Computed values

r2SCAN+SOC run on Cu2CdSnSe3S [Cm] (remark: The undoped crystal's own electrons and holes change the coefficient by 10 μV/K or more up to 10¹⁹ per cm³ at 300 K, up to 10²⁰ at 600 K and up to 10²⁰ at 900 K, and the second set's often at heavier doping and lower temperature too. Those values, of which some even have their sign reversed, hang on the gap, and on giving electrons and holes the same relaxation time. r2SCAN usually makes a gap too narrow. HSE06 gives these bands a gap of 0.71 eV) finished: undoped Seebeck coefficient with scattering by density of states (300 K) = -81 μV/K, undoped Seebeck coefficient with scattering by density of states (600 K) = -47 μV/K, undoped Seebeck coefficient with scattering by density of states (900 K) = -37 μV/K
r2SCAN+SOC run on ordered AgAlTe1.5S0.5 [C2] finished: undoped Seebeck coefficient with scattering by density of states (900 K) = -912 μV/K
HSE06+SOC run on Ba2Ca2BiAsO [I4mm] finished: undoped Seebeck coefficient with scattering by density of states (300 K) = -233 μV/K, undoped Seebeck coefficient with scattering by density of states (600 K) = -136 μV/K, undoped Seebeck coefficient with scattering by density of states (900 K) = -84 μV/K
HSE06+SOC run on Sr3PN [Pm-3m] finished: undoped Seebeck coefficient with scattering by density of states (600 K) = -548 μV/K, undoped Seebeck coefficient with scattering by density of states (900 K) = -414 μV/K